DFT results

Q: What does SCAN+rVV10 give for CoSn₂ (cobalt distannide) (I4/mcm, tetragonal)?
A: The density of electronic states g(E) within roughly 0.4 eV on either side of the Fermi level is 0.491 states/eV per atom.

Task: estimate the DFT (PBEsol) result for FePd4Au (Pmmm).
Answer: density of electronic states g(E) within roughly 0.4 eV on either side of the Fermi level 0.942 states/eV per atom, spin polarization near E_F -23.77 % and maximum atom-resolved spin moment 3.236 Bohr magnetons

Task: estimate the r²SCAN+D3(BJ) result for VTeSe (P2/m, monoclinic).
Answer: density of electronic states g(E) within roughly 0.4 eV on either side of the Fermi level 0.566 states/eV per atom, spin polarization near E_F 70.03 %, highest Gamma-point phonon wavenumber of the calculated cell 289.1 1/cm and maximum atom-resolved spin moment 1.476 Bohr magnetons

Task: estimate the DFT-LDA result for HfTe₃ (hafnium tritelluride) (P2₁/m, monoclinic).
Answer: density of electronic states g(E) within roughly 0.4 eV on either side of the Fermi level 0.344 states/eV per atom

Task: estimate the HISS result for In₂Al₂N₃Sb (Pm, monoclinic).
Answer: density of electronic states g(E) within roughly 0.4 eV on either side of the Fermi level 0.089 states/eV per atom

Q: What does r2SCAN meta-GGA give for body-centered cubic tantalum?
A: The density of electronic states g(E) within roughly 0.4 eV on either side of the Fermi level is 1.287 states/eV per atom, the polarization-averaged intraband plasma energy is 8.871 eV and the orientation-averaged ρλ product is 4.322 10⁻¹⁶ Ω m².
In the lab, it shows a plasma energy of 6.2 eV.

Q: What does WC give for Ge (germanium) (Cmmm, orthorhombic)?
A: The density of electronic states g(E) within roughly 0.4 eV on either side of the Fermi level is 0.401 states/eV per atom.

Task: estimate the r²SCAN+D3(BJ) result for Hf₂Ta₃VC₄ (C2, monoclinic).
Answer: density of electronic states g(E) within roughly 0.4 eV on either side of the Fermi level 0.321 states/eV per atom and alloy formation enthalpy from the Immm parent compounds HfV₂C₂ and HfTa₂C₂ 19.38 meV per atom

Task: estimate the rev-vdW-DF2 result for Ge₂SnTe₂S₂ (Cm, monoclinic).
Answer: density of electronic states g(E) within roughly 0.4 eV on either side of the Fermi level 0.409 states/eV per atom, polycrystalline shear modulus in the Voigt-Reuss-Hill approximation 10.54 GPa, modulus of elasticity (Hill average) 28.54 GPa, highest Gamma-point phonon wavenumber of the calculated cell 248.1 1/cm, Hill-averaged Poisson ratio 0.354 and polycrystalline longitudinal sound velocity 3.010 km/s

Task: estimate the LAK result for AgInSeS (Pm, monoclinic).
Answer: density of electronic states g(E) within roughly 0.4 eV on either side of the Fermi level 0.054 states/eV per atom

Q: What does DFT-LDA give for Nb₃SeTe₈ (C2/m, monoclinic) (+2.25% [100]/[010] shear strain)?
A: The density of electronic states g(E) within roughly 0.4 eV on either side of the Fermi level is 0.688 states/eV per atom.

Task: estimate the HSEsol result for Cd3Al3Sb3SO2 (Cm).
Answer: density of electronic states g(E) within roughly 0.4 eV on either side of the Fermi level 0.090 states/eV per atom

Task: estimate the DFT (PBEsol) result for MoFe₂ScN (P4/mmm, tetragonal).
Answer: density of electronic states g(E) within roughly 0.4 eV on either side of the Fermi level 0.927 states/eV per atom and maximum atom-resolved spin moment 1.429 Bohr magnetons

Task: estimate the HSE06 hybrid DFT result for La4Zn (I4/mmm).
Answer: density of electronic states g(E) within roughly 0.4 eV on either side of the Fermi level 1.076 states/eV per atom and highest Gamma-point phonon wavenumber of the calculated cell 135.2 1/cm

Task: estimate the r²SCAN+D3(BJ)+SOC result for Ta₄Pt (Fmmm, orthorhombic).
Answer: density of electronic states g(E) within roughly 0.4 eV on either side of the Fermi level 0.949 states/eV per atom

Task: estimate the r2SCAN meta-GGA result for CsCl-type MnRh (remark: not the ground state).
Answer: density of electronic states g(E) within roughly 0.4 eV on either side of the Fermi level 0.913 states/eV per atom and maximum atom-resolved spin moment 4.012 Bohr magnetons
In the lab, MnRh (tetragonal CuAu (L1_0) type, P4/mmm) shows an ordered moment of 2.3 μB (for Mn, 77 K, neutron diffraction).

Task: estimate the MS0 result for L12 CrPd₃ ([001] axis strained uniaxially by -1.5%).
Answer: density of electronic states g(E) within roughly 0.4 eV on either side of the Fermi level 1.033 states/eV per atom, maximum atom-resolved spin moment 3.345 Bohr magnetons, strain-induced change in total energy 1.104 meV per atom and uniaxial stress σ (positive in tension) -1.675 GPa

Task: estimate the r²SCAN+D3(BJ)-ATM+SOC result for BaRh₂GaAs (I4mm, tetragonal).
Answer: density of electronic states g(E) within roughly 0.4 eV on either side of the Fermi level 0.314 states/eV per atom

Task: estimate the r²SCAN+SOC result for Ta3Ga2B2 (Immm).
Answer: density of electronic states g(E) within roughly 0.4 eV on either side of the Fermi level 0.333 states/eV per atom

Q: What does TM give for Ni₆SnPb (Cmmm, orthorhombic)?
A: The density of electronic states g(E) within roughly 0.4 eV on either side of the Fermi level is 0.961 states/eV per atom.

Task: estimate the vdW-DF-cx result for Cd6SSeTe4 (P3m1).
Answer: density of electronic states g(E) within roughly 0.4 eV on either side of the Fermi level 0.382 states/eV per atom

Task: estimate the r²SCAN+SOC result for ordered Sc₄ZrMg₀.₅Zn₀.₅ (I4/mmm, tetragonal).
Answer: density of electronic states g(E) within roughly 0.4 eV on either side of the Fermi level 1.274 states/eV per atom

Q: What does OFR2 give for cubic perovskite BaNbO₃ (Pm3̄m, cubic)?
A: The density of electronic states g(E) within roughly 0.4 eV on either side of the Fermi level is 0.253 states/eV per atom.

Task: estimate the DFT-LDA result for HfTi₂InC (P4/mmm, tetragonal).
Answer: density of electronic states g(E) within roughly 0.4 eV on either side of the Fermi level 0.743 states/eV per atom